Computed values

Calculations on conduction electrons in chalcopyrite AgAlS2 with HSE06 with spin–orbit coupling yield a Seebeck coefficient at 300 K (doping 1e+18 per cm³) of -311 μV/K, a Seebeck coefficient at 300 K (doping 1e+19 per cm³) of -134 μV/K and a Seebeck coefficient at 300 K (doping 1e+20 per cm³) of -36 μV/K.